* In2LuAlSe6 (No. 146): MACE-MPA-0+D3(BJ) (machine-learned potential) second-order elastic constant C44 21.18 GPa, maximum phonon frequency at Γ (simulation cell) 264.1 cm⁻¹, isotropic Poisson ratio (VRH) 0.350, polycrystalline P-wave velocity 3.841 km/s, polycrystalline shear wave velocity 1.846 km/s, ΘD (elastic) 213.9 K
* ordered In0.2Ga0.8P0.8Sb0.2 (No. 160): PBEsol second-order elastic constant C44 34.51 GPa, isotropic Poisson ratio (VRH) 0.265, empirical-model Hv 5.960 GPa, polycrystalline P-wave velocity 5.138 km/s, polycrystalline shear wave velocity 2.906 km/s, ΘD (elastic) 339.8 K
* Au2Cu3In (No. 187): SevenNet-l3i5 (machine-learned potential) second-order elastic constant C44 14.99 GPa, isotropic Poisson ratio (VRH) 0.449, polycrystalline P-wave velocity 3.275 km/s, polycrystalline shear wave velocity 0.993 km/s, ΘD (elastic) 133.0 K
* CaCdGa3 (No. 119): PET-MAD-S 1.6 (machine-learned potential) second-order elastic constant C44 26.55 GPa, isotropic Poisson ratio (VRH) 0.279, polycrystalline P-wave velocity 4.024 km/s, polycrystalline shear wave velocity 2.228 km/s, ΘD (elastic) 268.4 K
* Zr2PdP3 (No. 115): PET-MAD-S 1.6 (machine-learned potential) second-order elastic constant C44 7.87 GPa, isotropic Poisson ratio (VRH) 0.388, polycrystalline P-wave velocity 5.231 km/s, polycrystalline shear wave velocity 2.242 km/s, ΘD (elastic) 290.7 K
* YNiRh (No. 187): MACE-MPA-0 (machine-learned potential) second-order elastic constant C44 48.87 GPa, isotropic Poisson ratio (VRH) 0.349, polycrystalline P-wave velocity 4.830 km/s, polycrystalline shear wave velocity 2.327 km/s, ΘD (elastic) 293.0 K
* TaNbV2C2 (P3m1): MACE-MPA-0 (machine-learned potential) second-order elastic constant C44 46.63 GPa, isotropic Poisson ratio (VRH) 0.356, polycrystalline P-wave velocity 6.207 km/s, polycrystalline shear wave velocity 2.933 km/s, ΘD (elastic) 422.4 K
* Ti4Al3 (No. 139): PET-OMat-S (machine-learned potential) second-order elastic constant C44 51.49 GPa, isotropic Poisson ratio (VRH) 0.343, polycrystalline P-wave velocity 6.165 km/s, polycrystalline shear wave velocity 3.014 km/s, ΘD (elastic) 394.5 K